Computed values

Compound  Symmetry  Method  Shear modulus (Hill average) [GPa]  Young's modulus (Hill average) [GPa]  Poisson's ratio (Hill average)  Longitudinal speed of sound in a polycrystal [km/s]  Transverse speed of sound in a polycrystal [km/s]  Elastic Debye temperature [K]
Al3 Pt7  No. 12  MACE-MPA-0 (machine-learned potential)  63.10  172.2  0.364  4.295  1.985  269.9